DFT results

Q: What does DD-PBE0 on HSE06 geometries give for Cr on a lattice site (Cr$_\text{Si}$) in elemental silicon (Si) (charge 0, spin 1, about Td symmetry, nucleus: Si with 3 Si at 2.35 Å and 1 Cr at 2.44 Å, 2.44 Å from the atom with the most spin, mean of 4 alike) (remark: may be spin-contaminated; the isotropic part lacks core polarization)?
A: The Si-29 contact hyperfine constant is 65.4 MHz and the b(²⁹Si) (A∥ = a + 2b) is 8.56 MHz.